{"formula": "tetragonal NbRh₂Co", "sg": "P4/mmm", "xc": "optB86b-vdW+SOC", "D(E) averaged from about 0.2 eV below to about 0.2 eV above EF [states/eV per atom]": 0.703}
{"formula": "cubic MnPtCoSn", "sg": "F4̄3m", "xc": "GGA-PBEsol", "remark": "without LO-TO splitting", "highest Γ-point phonon frequency [cm⁻¹]": 197}
{"formula": "Fe3Al", "sg": "I4/mmm", "case": "-3% biaxial strain in the (001) plane", "xc": "r²SCAN+SOC", "calculated band gap [eV]": 0.0, "experiment": "unstrained Fe3Al (Fm-3m): band gap = 0 eV (metallic, no gap)"}
{"formula": "W2MoO6", "sg": "P-31m", "xc": "GGA-PBEsol", "E_f [eV per atom]": -1.9}
{"formula": "VCo5Cu2", "sg": "I4/mmm", "xc": "SevenNet-0 (machine-learned potential)", "elastic tensor component C44 [GPa]": 65.53, "Poisson's ratio νH in the Hill approximation": 0.364, "longitudinal wave speed cL in a polycrystal [km/s]": 5.212, "transverse wave speed cT in a polycrystalline solid [km/s]": 2.412, "Debye temperature ΘD from the average sound velocity [K]": 360.1}
{"formula": "tetragonal Al₂GaP₂As", "sg": "I4mm", "case": "biaxial ε∥ = +1%, (110) plane", "xc": "PET-OMAD-S (machine-learned potential)", "volume per atom [Å³ per atom]": 17}
{"formula": "Sr2CrTaO6", "sg": "Fm-3m", "case": "no spin", "xc": "r²SCAN", "calculated band gap [eV]": 0.0}
{"formula": "NbZr3Se5Te3", "sg": "P3m1", "case": "on the lattice of NbMo3Se5Te3", "xc": "r²SCAN+D3(BJ)", "mean nearest-neighbour distance [Å]": 2.668, "Zr-site bond length averaged over the 6 nearest neighbours [Å]": 2.717}
{"formula": "CaPb2Te3", "sg": "C2/c", "xc": "HSE06", "E_f [eV per atom]": -0.9}
{"formula": "tetragonal In₅CN₄", "sg": "I4/m", "xc": "r²SCAN", "volume per atom [Å³ per atom]": 13}
{"formula": "monoclinic PbHgTe₂", "sg": "C2/m", "xc": "WC", "volume per atom [Å³ per atom]": 30}
{"formula": "CsNaBr2", "sg": "P4/nmm", "xc": "HSE06", "calculated minimum vertical band gap [eV]": 5.215}
{"formula": "K2MgI4", "sg": "Cmmm", "xc": "r²SCAN", "calculated band gap [eV]": 3.9}
{"formula": "hexagonal VCrGaC", "sg": "P6₃mc", "xc": "LDA", "E_f [eV per atom]": -0.4}
{"formula": "Sc3GaSe3S3", "sg": "R3", "xc": "MACE-MPA-0 (machine-learned potential)", "volume per atom [Å³ per atom]": 22}
{"formula": "orthorhombic La₂Fe₂CoPtB₄", "sg": "C222", "case": "[001] axis strained uniaxially by +0.75%", "xc": "HSE06", "volume per atom [Å³ per atom]": 14}
{"formula": "monoclinic Mg₂B₃", "sg": "C2/m", "case": "at the lattice parameters of Mg₂C₃", "xc": "r²SCAN", "remark": "doubtful: a control may not isolate what it is meant to, or may not be quite as described", "mean nearest-neighbour distance [Å]": 1.934, "B-site bond distance averaged over the first neighbor shell [Å]": 1.683}
{"formula": "Ta5V2", "sg": "I4/mmm", "xc": "PET-OMAD-S (machine-learned potential)", "frequency of the lowest Γ-point optical mode (negative values denote imaginary frequencies) [cm⁻¹]": 30.45}
{"formula": "hexagonal InB₂N₃", "sg": "P6̄m2", "xc": "rVV10", "D(E) averaged from about 0.4 eV below to about 0.4 eV above EF [states/eV per atom]": 0.315}
{"formula": "hexagonal Mg₃La₃CoPd₂", "sg": "P6̄2m", "xc": "PET-OMat-S (machine-learned potential)", "bulk modulus B [GPa]": 56}
{"formula": "tetragonal XeF₂", "sg": "I4/mmm", "case": "at 2 GPa", "xc": "HSE06+BSE", "lowest direct exciton binding energy [eV]": 2.713, "optical gap (lowest bright exciton) [eV]": 3.206}
{"formula": "Ga3Al5As8", "sg": "P1", "xc": "HSE06@PBE", "calculated minimum vertical band gap [eV]": 2.068}
{"formula": "trigonal TeAsBr", "sg": "P3m1", "xc": "HSE06+D3", "volume per atom [Å³ per atom]": 29}
{"formula": "tetragonal PdPt₂Al", "sg": "P4/mmm", "xc": "r²SCAN", "elastic tensor component C13 [GPa]": 187.5, "elastic tensor component C33 [GPa]": 293.5, "elastic tensor component C44 [GPa]": 106.8, "Poisson's ratio νH in the Hill approximation": 0.334, "longitudinal wave speed cL in a polycrystal [km/s]": 4.776, "transverse wave speed cT in a polycrystalline solid [km/s]": 2.385}